Computed values

Q: What does PBEsol give for S substituting for P in In2PSb in R3m (14.3% S)?
A: The density of electronic states g(E) within roughly 0.4 eV on either side of the Fermi level is 0.114 states/eV per atom.

Task: estimate the SCAN result for CoO₂Pt in R3̄m (at a (0001) biaxial strain of -2.25%, indices referred to the ordered structure's axes).
Answer: density of electronic states g(E) within roughly 0.4 eV on either side of the Fermi level 0.198 states/eV per atom

Q: What does revPBE give for NZr in P6₃/mmc?
A: The density of electronic states g(E) within roughly 0.4 eV on either side of the Fermi level is 0.272 states/eV per atom.

Task: estimate the r2SCAN result for a neutral Ge vacancy (site 4 of 4) in Sn3Si5C4Ge4 in P3m1 (48-atom cell) (remark: doubtful: the cells may differ in a second way, such as a distortion that only some of them made, so their differences needn't come from the stated change).
Answer: density of electronic states g(E) within roughly 0.4 eV on either side of the Fermi level 0.108 states/eV per atom

Q: What does LDA give for Mo substituting for V in CoVTe4 in P-6m2 (1 in 4)?
A: The density of electronic states g(E) within roughly 0.4 eV on either side of the Fermi level is 0.729 states/eV per atom, the degree of spin polarisation around E_F is -7.62 %, the total spin magnetic moment of the cell is 1.415 Bohr magnetons and the maximum local spin moment is 0.534 Bohr magnetons.

Task: estimate the BLYP result for CuRu3 in Pm-3m.
Answer: density of electronic states g(E) within roughly 0.4 eV on either side of the Fermi level 1.427 states/eV per atom, degree of spin polarisation around E_F 4.40 % and maximum local spin moment 0.444 Bohr magnetons

Task: estimate the LDA result for a neutral Te-site vacancy (V_Te) in HfMoS₃Te in P3m1 (24-atom supercell) (remark: doubtful).
Answer: density of electronic states g(E) within roughly 0.4 eV on either side of the Fermi level 0.415 states/eV per atom

Q: What does BLYP give for a neutral C-site vacancy (V_C) in CGe₇ in P4̄3m (32-atom supercell)?
A: The density of electronic states g(E) within roughly 0.4 eV on either side of the Fermi level is 0.282 states/eV per atom.

Q: What does PBE give for AlCNbTi in P6̄m2?
A: The density of electronic states g(E) within roughly 0.4 eV on either side of the Fermi level is 0.341 states/eV per atom.

Q: What does PBE give for Nb substituting for Re (next to 3 As, 3 Re and 3 S) in Re4As6S3 in R3m (1 in 8)?
A: The density of electronic states g(E) within roughly 0.4 eV on either side of the Fermi level is 0.264 states/eV per atom.

Task: estimate the rVV10 result for W2MoN3 in Cm.
Answer: density of electronic states g(E) within roughly 0.4 eV on either side of the Fermi level 0.535 states/eV per atom

Task: estimate the PBEsol result for CoFePt₂ in P4mm.
Answer: density of electronic states g(E) within roughly 0.4 eV on either side of the Fermi level 1.111 states/eV per atom, degree of spin polarisation around E_F -39.08 % and maximum local spin moment 2.767 Bohr magnetons

Task: estimate the r2SCAN+D3(BJ)-ATM result for In substituting for Pd in SrPd2As2 in P4/mmm (25% In).
Answer: density of electronic states g(E) within roughly 0.4 eV on either side of the Fermi level 0.331 states/eV per atom

Q: What does PW91 give for a neutral O-site vacancy (V_O) in CuO in P4₂/mmc (32-atom supercell)?
A: The density of electronic states g(E) within roughly 0.4 eV on either side of the Fermi level is 0.573 states/eV per atom.

Task: estimate the PBE+D3(BJ) result for Mo₂O₂S₆VW in Cm.
Answer: density of electronic states g(E) within roughly 0.4 eV on either side of the Fermi level 0.170 states/eV per atom and alloy formation enthalpy from the Cm parent compounds WMo₂VS₈ and WMo₂VO₈ 39.69 meV atom⁻¹

Q: What does LDA give for substitutional Bi on the Sn site (Bi_Sn) in Ge₂SiSn in R3m (biaxially strained by +3% in the (0001) plane ({111} in cubic notation), substituted fraction 1/7)?
A: The density of electronic states g(E) within roughly 0.4 eV on either side of the Fermi level is 0.144 states/eV per atom.

Q: What does vdW-DF-cx give for S₃SeTaW in P3m1 (remark: doubtful)?
A: The density of electronic states g(E) within roughly 0.4 eV on either side of the Fermi level is 0.343 states/eV per atom.

Task: estimate the WC result for ZrTaC2 in P4/mmm.
Answer: density of electronic states g(E) within roughly 0.4 eV on either side of the Fermi level 0.256 states/eV per atom

Q: What does LDA give for the neutral Co self-interstitial (Coᵢ) in CoNiSi₂V₂ in P4̄m2 (24-atom supercell) (remark: doubtful)?
A: The density of electronic states g(E) within roughly 0.4 eV on either side of the Fermi level is 0.892 states/eV per atom, the degree of spin polarisation around E_F is 4.99 % and the total spin magnetic moment of the cell is 1.675 Bohr magnetons.

Q: What does PBEsol give for AsGaMo in Fmm2 (+0.8% biaxial strain in the (110) plane)?
A: The density of electronic states g(E) within roughly 0.4 eV on either side of the Fermi level is 0.281 states/eV per atom.

Task: estimate the r2SCAN result for a neutral C interstitial in BaPtP in P213 (24-atom cell).
Answer: density of electronic states g(E) within roughly 0.4 eV on either side of the Fermi level 0.371 states/eV per atom

Q: What does r2SCAN give for Au substituting for Pt (next to 8 Co and 4 Mn) in Mn3Co3Pt2 in P4mm (25% Au) (remark: not the ground state)?
A: The density of electronic states g(E) within roughly 0.4 eV on either side of the Fermi level is 0.608 states/eV per atom, the degree of spin polarisation around E_F is -50.15 %, the total spin magnetic moment of the cell is 35.97 Bohr magnetons and the maximum local spin moment is 3.884 Bohr magnetons.

Task: estimate the PBE result for Cl substituting for Se (6-fold site) in a sheet of Bi3Se4 (1 in 16) (remark: doubtful).
Answer: density of electronic states g(E) within roughly 0.4 eV on either side of the Fermi level 0.263 states/eV per atom

Q: What does PBE give for substitutional Sb on the Ge site (Sb_Ge) (site 2 of 4) in CGe₄Si₃ in Pm (6.25% Sb doping)?
A: The density of electronic states g(E) within roughly 0.4 eV on either side of the Fermi level is 0.173 states/eV per atom.

Task: estimate the LDA result for substitutional C on the N site (C_N) in InNTi₂ MAX phase (12.5% C doping).
Answer: density of electronic states g(E) within roughly 0.4 eV on either side of the Fermi level 0.520 states/eV per atom

Task: estimate the LDA result for substitutional Te on the Sb site (Te_Sb) (site 2 of 5) in Ga₄In₂PSb₅ in Pm (site fraction 1/10).
Answer: density of electronic states g(E) within roughly 0.4 eV on either side of the Fermi level 0.131 states/eV per atom

Task: estimate the LAK result for IrO₈Ru₂W in Cmmm.
Answer: density of electronic states g(E) within roughly 0.4 eV on either side of the Fermi level 0.495 states/eV per atom

Q: What does PBEsol give for In substituting for Cd (site 2 of 3) in BaCd11 in I41/amd (1 in 22)?
A: The density of electronic states g(E) within roughly 0.4 eV on either side of the Fermi level is 0.307 states/eV per atom.

Task: estimate the rev-vdW-DF2 result for HfTaTe₄ in P2/m.
Answer: density of electronic states g(E) within roughly 0.4 eV on either side of the Fermi level 0.507 states/eV per atom

Task: estimate the TPSS result for a neutral F interstitial defect (Fᵢ) in Cl₂Sb₂WZr in P6̄m2 (24-atom supercell).
Answer: density of electronic states g(E) within roughly 0.4 eV on either side of the Fermi level 0.454 states/eV per atom

Task: estimate the r2SCAN result for Ru substituting for Nb in NbV3O8 in C2/m (1 in 4) (remark: doubtful).
Answer: density of electronic states g(E) within roughly 0.4 eV on either side of the Fermi level 0.364 states/eV per atom, degree of spin polarisation around E_F 99.35 %, total spin magnetic moment of the cell 13 Bohr magnetons and maximum local spin moment 1.093 Bohr magnetons

Task: estimate the PBE result for a neutral Ca vacancy in CaAu5 in F-43m (24-atom cell).
Answer: density of electronic states g(E) within roughly 0.4 eV on either side of the Fermi level 0.223 states/eV per atom